Simulation summary

LiCaPb (P-6m2) | r²SCAN (remark: metallic, and in good metals electrons carry most of the heat) | electronic thermal conductivity by Wiedemann Franz at 300 K 14 W/(m K) | bulk over shear modulus 1.22 | longitudinal sound speed 3.54 km/s | transverse sound speed 2.21 km/s | mean sound speed 2.44 km/s | Debye temperature 246 K | minimum lattice thermal conductivity 0.51 W/(m K)
Hf4N (Pm-3m) | r²SCAN (remark: metallic, and in good metals electrons carry most of the heat) | electronic thermal conductivity by Wiedemann Franz at 300 K (PBEsol) 29 W/(m K) | bulk over shear modulus 1.79 | longitudinal sound speed 4.48 km/s | transverse sound speed 2.53 km/s | mean sound speed 2.82 km/s | Debye temperature 319 K | minimum lattice thermal conductivity 0.77 W/(m K)
MgPdPt4Sb (P4/mmm) | r²SCAN (remark: metallic, and in good metals electrons carry most of the heat) | electronic thermal conductivity by Wiedemann Franz at 300 K 72 W/(m K) | bulk over shear modulus 2.62 | longitudinal sound speed 4.33 km/s | transverse sound speed 2.17 km/s | mean sound speed 2.44 km/s | Debye temperature 283 K | minimum lattice thermal conductivity 0.73 W/(m K)
VGaAl2 (I4/mmm) | r²SCAN (remark: metallic, and in good metals electrons carry most of the heat) | electronic thermal conductivity by Wiedemann Franz at 300 K 38 W/(m K) | bulk over shear modulus 1.25 | longitudinal sound speed 7.38 km/s | transverse sound speed 4.59 km/s | mean sound speed 5.06 km/s | Debye temperature 619 K | minimum lattice thermal conductivity 1.6 W/(m K)
Mg3CuGa3Ge2 (P-62m) | r²SCAN (remark: metallic, and in good metals electrons carry most of the heat) | electronic thermal conductivity by Wiedemann Franz at 300 K 41 W/(m K) | bulk over shear modulus 2.13 | longitudinal sound speed 4.74 km/s | transverse sound speed 2.54 km/s | mean sound speed 2.84 km/s | Debye temperature 326 K | minimum lattice thermal conductivity 0.81 W/(m K)
half-Heusler NiZnSb | r²SCAN (remark: metallic, and in good metals electrons carry most of the heat) | electronic thermal conductivity by Wiedemann Franz at 300 K 95 W/(m K) | bulk over shear modulus 2.72 | longitudinal sound speed 4.56 km/s | transverse sound speed 2.26 km/s | mean sound speed 2.54 km/s | Debye temperature 295 K | minimum lattice thermal conductivity 0.77 W/(m K)
SrIr2In2 (I4/mmm) | r²SCAN (remark: metallic, and in good metals electrons carry most of the heat) | electronic thermal conductivity by Wiedemann Franz at 300 K 42 W/(m K) | bulk over shear modulus 3.16 | longitudinal sound speed 3.84 km/s | transverse sound speed 1.81 km/s | mean sound speed 2.04 km/s | Debye temperature 215 K | minimum lattice thermal conductivity 0.52 W/(m K)
TmPtAl (Pnma) | r²SCAN (remark: metallic, and in good metals electrons carry most of the heat) | electronic thermal conductivity by Wiedemann Franz at 300 K 27 W/(m K) | bulk over shear modulus 2.99 | longitudinal sound speed 4.03 km/s | transverse sound speed 1.94 km/s | mean sound speed 2.18 km/s | Debye temperature 244 K | minimum lattice thermal conductivity 0.62 W/(m K)
VAu2 (Immm) | r²SCAN (remark: metallic, and in good metals electrons carry most of the heat) | electronic thermal conductivity by Wiedemann Franz at 300 K (PBEsol) 18 W/(m K) | bulk over shear modulus 3.30 | longitudinal sound speed 3.67 km/s | transverse sound speed 1.71 km/s | mean sound speed 1.92 km/s | Debye temperature 224 K | minimum lattice thermal conductivity 0.60 W/(m K)
Au3In2Ga (Cmcm) | r²SCAN (remark: metallic, and in good metals electrons carry most of the heat) | electronic thermal conductivity by Wiedemann Franz at 300 K 44 W/(m K) | bulk over shear modulus 4.87 | longitudinal sound speed 3.09 km/s | transverse sound speed 1.24 km/s | mean sound speed 1.40 km/s | Debye temperature 152 K | minimum lattice thermal conductivity 0.41 W/(m K)
HfZrCu (P4/mmm) | r²SCAN (remark: metallic, and in good metals electrons carry most of the heat) | electronic thermal conductivity by Wiedemann Franz at 300 K 21 W/(m K) | bulk over shear modulus 2.21 | longitudinal sound speed 4.45 km/s | transverse sound speed 2.37 km/s | mean sound speed 2.64 km/s | Debye temperature 295 K | minimum lattice thermal conductivity 0.72 W/(m K)
Pd7Al (Fm-3m) | r²SCAN (remark: metallic, and in good metals electrons carry most of the heat) | electronic thermal conductivity by Wiedemann Franz at 300 K 42 W/(m K) | bulk over shear modulus 3.69 | longitudinal sound speed 4.82 km/s | transverse sound speed 2.15 km/s | mean sound speed 2.43 km/s | Debye temperature 295 K | minimum lattice thermal conductivity 0.85 W/(m K)
HfSb2 (P4/nmm) | r²SCAN (remark: metallic, and in good metals electrons carry most of the heat) | electronic thermal conductivity by Wiedemann Franz at 300 K 21 W/(m K) | bulk over shear modulus 2.54 | longitudinal sound speed 3.84 km/s | transverse sound speed 1.95 km/s | mean sound speed 2.19 km/s | Debye temperature 225 K | minimum lattice thermal conductivity 0.51 W/(m K)
HfTiMoCu (P4mm) | r²SCAN (remark: metallic, and in good metals electrons carry most of the heat) | electronic thermal conductivity by Wiedemann Franz at 300 K 24 W/(m K) | bulk over shear modulus 3.13 | longitudinal sound speed 4.62 km/s | transverse sound speed 2.18 km/s | mean sound speed 2.46 km/s | Debye temperature 288 K | minimum lattice thermal conductivity 0.78 W/(m K)
TiCo2Ir (P4/mmm) | r²SCAN (remark: metallic, and in good metals electrons carry most of the heat) | electronic thermal conductivity by Wiedemann Franz at 300 K 45 W/(m K) | bulk over shear modulus 2.35 | longitudinal sound speed 5.37 km/s | transverse sound speed 2.80 km/s | mean sound speed 3.13 km/s | Debye temperature 399 K | minimum lattice thermal conductivity 1.1 W/(m K)
D019 Ti3In (P63/mmc) | r²SCAN (remark: metallic, and in good metals electrons carry most of the heat) | electronic thermal conductivity by Wiedemann Franz at 300 K 10 W/(m K) | bulk over shear modulus 2.35 | longitudinal sound speed 5.53 km/s | transverse sound speed 2.88 km/s | mean sound speed 3.22 km/s | Debye temperature 366 K | minimum lattice thermal conductivity 0.91 W/(m K)
LuAlSi (Cmcm) | r²SCAN (remark: metallic, and in good metals electrons carry most of the heat) | electronic thermal conductivity by Wiedemann Franz at 300 K 51 W/(m K) | bulk over shear modulus 1.37 | longitudinal sound speed 5.32 km/s | transverse sound speed 3.24 km/s | mean sound speed 3.57 km/s | Debye temperature 404 K | minimum lattice thermal conductivity 0.94 W/(m K)
SrNi2B2N (I4/mmm) | r²SCAN (remark: metallic, and in good metals electrons carry most of the heat) | electronic thermal conductivity by Wiedemann Franz at 300 K 17 W/(m K) | bulk over shear modulus 2.08 | longitudinal sound speed 6.58 km/s | transverse sound speed 3.56 km/s | mean sound speed 3.97 km/s | Debye temperature 529 K | minimum lattice thermal conductivity 1.5 W/(m K)
Y3RuAl3Si2 (P-62m) | r²SCAN (remark: metallic, and in good metals electrons carry most of the heat) | electronic thermal conductivity by Wiedemann Franz at 300 K (PBEsol) 16 W/(m K) | bulk over shear modulus 1.36 | longitudinal sound speed 6.44 km/s | transverse sound speed 3.92 km/s | mean sound speed 4.33 km/s | Debye temperature 480 K | minimum lattice thermal conductivity 1.1 W/(m K)
delta-U2Ti | r²SCAN (remark: metallic, and in good metals electrons carry most of the heat) | electronic thermal conductivity by Wiedemann Franz at 300 K (PBEsol + spin-orbit coupling) 11 W/(m K) | bulk over shear modulus 1.00 | longitudinal sound speed 4.49 km/s | transverse sound speed 2.94 km/s | mean sound speed 3.22 km/s | Debye temperature 365 K | minimum lattice thermal conductivity 0.84 W/(m K)
Ta3Mo2 (R-3m) | r²SCAN (remark: metallic, and in good metals electrons carry most of the heat) | electronic thermal conductivity by Wiedemann Franz at 300 K 58 W/(m K) | bulk over shear modulus 2.94 | longitudinal sound speed 4.82 km/s | transverse sound speed 2.33 km/s | mean sound speed 2.62 km/s | Debye temperature 304 K | minimum lattice thermal conductivity 0.80 W/(m K)
ZrTiPdIn (P4mm) | r²SCAN (remark: metallic, and in good metals electrons carry most of the heat) | electronic thermal conductivity by Wiedemann Franz at 300 K (PBEsol) 20 W/(m K) | bulk over shear modulus 3.08 | longitudinal sound speed 4.55 km/s | transverse sound speed 2.16 km/s | mean sound speed 2.43 km/s | Debye temperature 273 K | minimum lattice thermal conductivity 0.70 W/(m K)
Ag2Al5 (C2/m) | r²SCAN (remark: metallic, and in good metals electrons carry most of the heat) | electronic thermal conductivity by Wiedemann Franz at 300 K 100 W/(m K) | bulk over shear modulus 2.42 | longitudinal sound speed 5.46 km/s | transverse sound speed 2.82 km/s | mean sound speed 3.16 km/s | Debye temperature 371 K | minimum lattice thermal conductivity 0.96 W/(m K)
BaMg2AgZn (I4mm) | r²SCAN (remark: metallic, and in good metals electrons carry most of the heat) | electronic thermal conductivity by Wiedemann Franz at 300 K 32 W/(m K) | bulk over shear modulus 2.76 | longitudinal sound speed 3.46 km/s | transverse sound speed 1.71 km/s | mean sound speed 1.92 km/s | Debye temperature 192 K | minimum lattice thermal conductivity 0.43 W/(m K)
Zr2Ni7 (C2/m) | r²SCAN (remark: metallic, and in good metals electrons carry most of the heat) | electronic thermal conductivity by Wiedemann Franz at 300 K 30 W/(m K) | bulk over shear modulus 2.44 | longitudinal sound speed 5.93 km/s | transverse sound speed 3.05 km/s | mean sound speed 3.42 km/s | Debye temperature 437 K | minimum lattice thermal conductivity 1.2 W/(m K)
ZrPd2 (I4/mmm) | r²SCAN (remark: metallic, and in good metals electrons carry most of the heat) | electronic thermal conductivity by Wiedemann Franz at 300 K 46 W/(m K) | bulk over shear modulus 5.21 | longitudinal sound speed 4.55 km/s | transverse sound speed 1.78 km/s | mean sound speed 2.01 km/s | Debye temperature 233 K | minimum lattice thermal conductivity 0.68 W/(m K)
YZr4N4 (I4/m) | r²SCAN (remark: metallic, and in good metals electrons carry most of the heat) | electronic thermal conductivity by Wiedemann Franz at 300 K 23 W/(m K) | bulk over shear modulus 1.57 | longitudinal sound speed 7.40 km/s | transverse sound speed 4.34 km/s | mean sound speed 4.81 km/s | Debye temperature 594 K | minimum lattice thermal conductivity 1.5 W/(m K)
TiPd2 (Immm) | r²SCAN (remark: metallic, and in good metals electrons carry most of the heat) | electronic thermal conductivity by Wiedemann Franz at 300 K 59 W/(m K) | bulk over shear modulus 3.23 | longitudinal sound speed 5.15 km/s | transverse sound speed 2.41 km/s | mean sound speed 2.71 km/s | Debye temperature 326 K | minimum lattice thermal conductivity 0.90 W/(m K)
Y2HfP3 (P-3m1) | r²SCAN (remark: metallic, and in good metals electrons carry most of the heat) | electronic thermal conductivity by Wiedemann Franz at 300 K 33 W/(m K) | bulk over shear modulus 1.43 | longitudinal sound speed 5.94 km/s | transverse sound speed 3.57 km/s | mean sound speed 3.95 km/s | Debye temperature 427 K | minimum lattice thermal conductivity 0.96 W/(m K)
ScAg2Al (Fm-3m) | r²SCAN (remark: metallic, and in good metals electrons carry most of the heat) | electronic thermal conductivity by Wiedemann Franz at 300 K 42 W/(m K) | bulk over shear modulus 3.20 | longitudinal sound speed 4.68 km/s | transverse sound speed 2.20 km/s | mean sound speed 2.47 km/s | Debye temperature 283 K | minimum lattice thermal conductivity 0.75 W/(m K)
CaRhGeSi2 (I4mm) | r²SCAN (remark: metallic, and in good metals electrons carry most of the heat) | electronic thermal conductivity by Wiedemann Franz at 300 K 17 W/(m K) | bulk over shear modulus 3.42 | longitudinal sound speed 5.34 km/s | transverse sound speed 2.45 km/s | mean sound speed 2.76 km/s | Debye temperature 314 K | minimum lattice thermal conductivity 0.84 W/(m K)
Sc3Zn2Ga (P-3m1) | r²SCAN (remark: metallic, and in good metals electrons carry most of the heat) | electronic thermal conductivity by Wiedemann Franz at 300 K 27 W/(m K) | bulk over shear modulus 1.67 | longitudinal sound speed 5.48 km/s | transverse sound speed 3.16 km/s | mean sound speed 3.51 km/s | Debye temperature 395 K | minimum lattice thermal conductivity 0.94 W/(m K)